crystal, symmetry, case, theory, remark, result
a free-standing (0001) film of 7 cation layers cut from wurtzite (P63mc) AlN, -, "2×2 cell, with 3 × (OH⁻ added on the positive face and H⁺ added on the negative face), doped with 1 La for Al per 33 Å² cell, dopants in the outermost cation layer at the polarization's positive face", r²SCAN on r²SCAN+rVV10 geometries, the same calculation in r2SCAN+rVV10 missed its lab check; includes a lasting rearrangement of the host, segregation energy from the film's middle (negative if favorable) -5.646 eV per La
"step HF* → F* + H* on ZrSi2(021) (Si termination, axes c < a < b)", -, -, optB88-vdW//rev-vdW-DF2, not checked against measurements, reaction energy (each species adsorbed separately) -1.63 eV
"aqueous cleavage of the Si-C bond of SiF3-C≡CH (a cluster model of a low-k film, as made or after a plasma) by water", -, "associative mechanism, in pure water, 3 extra water molecules treated explicitly", PBE0-D3(BJ)/SMD//B3LYP-D4, this method missed its lab check; the change with temperature is unreliable, "log10 of the Eyring rate per bond in s⁻¹ (80 °C, in pure water) 1.2; log10 of the Eyring rate per bond in s⁻¹ (160 °C, in pure water) 2.0"
reaction SiH3N(CH3)2* → SiH2N(CH3)2* + H* on Si-terminated MnP-type RhSi(011) (axes b < a < c) precovered with 7.6 Cl per nm², -, surface cell area 1.58 nm², harmonic transition-state theory on rev-vdW-DF2, "this method missed its lab check on clean surfaces' barriers; the layer rearranges into a higher form than its reference, and a lower one may exist; may be too fast, as any rise to the separated fragments isn't counted", "log10 of the forward rate constant in s⁻¹ (200 °C) 12.9; log10 of the forward rate constant in s⁻¹ (300 °C) 12.9; log10 of the forward rate constant in s⁻¹ (400 °C) 13.0; log10 of the reaction probability per collision from the gas (300 °C, if the layer doesn't block it) 0.0"
(101)-oriented alpha-cristobalite SiO2 with 4.9 Q3 Si-OH surface sites per nm², -, "band of the O-H stretch of OH bonded to Zr (the 2nd highest in wavenumber of 3 such; one mode per cell) at the reacting site before the step Zr-O-H* + HfCl4 → Zr-O-HfCl3* + HCl (earlier: ZrCl4 binds at O-H and loses Cl as HCl, then H2O replaces the grafted group's Cl with OH, releasing HCl (three times)), cell area 1.6 nm²", r²SCAN+rVV10, -, mean length of the stretching bonds 0.960 Å; Cartesian force constant between the bond's two atoms (along the bond) 50.8 eV/Å²
AlAs, F-43m, "under uniaxial tension along [221], all other stress components relaxed", r2SCAN, -, volume change (at 15% tensile strain) 8.2 %; volume change (at 17.5% tensile strain) 9.4 %; volume change (at 20% tensile strain) 10.9 %; volume change (at 22.5% tensile strain) 12.6 %
gaseous PMe2(NiPr2)⁺, -, "doublet, cation of: (diisopropylamino)dimethylphosphine", ωB97X-D3(BJ), -, zero-point energy 7.474 eV
In-Ga-O in the amorphous phase (In:Ga at. ratio 1:5), -, "O atom (bonded to 1 In and 2 Ga; 3.15 Å from the defect) at an O vacancy holding one H (charge +1; as H on metal; the missing O was bonded to 1 In and 2 Ga; nearest metals Ga at 1.9 Å, Ga at 2.1 Å, In at 2.2 Å, Ga at 3.6 Å and Ga at 3.6 Å)", r2SCAN, "not checked against measurements; a learned potential made the glass; without the cell's charged background, about 0.2 eV higher per unit of positive charge; with the core hole its sign may differ", initial-state O 1s binding-energy shift (relative to its element's mean in the defect-free film) -0.75 eV; initial-state O 1s binding-energy shift (relative to the same atom without the defect) -0.01 eV
amorphous ZnSnO3, -, "reaction Sn-O + NH3 → Sn-NH2 + H-O of one molecule with one Sn-O bond, at one 1.96 Å bond picked for a low transition state, with the attacked Sn bonded to 5 O, and the leaving O to 1 Sn and 2 Zn at angles of 110° and 112° to the bond", r²SCAN+rVV10, "barely checked against measurements; a learned potential made the glass; other bonds change too; probably about 0.2 eV too low, to judge by coupled cluster on molecules; the search is unsure in glasses with a metal; the attacked bond doesn't fully break; a higher saddle may lie on the way", activation barrier (from the molecule's lowest state beside the bond) 0.54 eV
interstitial O near the interface of SiO2 on Si0.75Ge0.25(001) strained to Si, -, "site in a-SiO2 at 2.4 Å from interface no. 1, coordinated by 2 Si in the 0 state and by 2 Si in the -2 state", r2SCAN, one site in one model; one charge is only metastable; the defect moves or rebonds away from this site; its depth differs with its charge; the same calculation in HSE06 missed its lab check, transition level above valence band of Si0.75Ge0.25 (0/-1) -0.27 eV
zircon (ZrSiO4), -, "F substituting for O (F_O), total magnetic moment 0 μB for q = +1 and 1 μB for q = 0", HSE06, one charge is never the lowest (negative U), mass-weighted displacement ΔQ between the charge states (+1/0) 1.71 amu^½ Å; largest displacement of an atom between the charge states (+1/0) 0.22 Å
pristine ruthenium (0001) substrate, -, "surface Ru atom (bonded to 9 Ru, and to N, Co and C of the adsorbate; level with the adsorbate-free surface's top heavy atom) beside intact adsorbed Co(CO)3(NO), surface concentration Γ = 0.99 nm⁻²", PBEsol ΔSCF on r²SCAN+rVV10 geometries, "its lab check passed, but had no case like this; partly dissociated, with a bond stretched by over 18%", "core-level Ru 3d5/2 binding energy (from the Fermi level, calibrated to one measured line) 279.89 eV; core-level Ru 3d5/2 binding-energy shift (relative to the substrate's own line) -0.10 eV"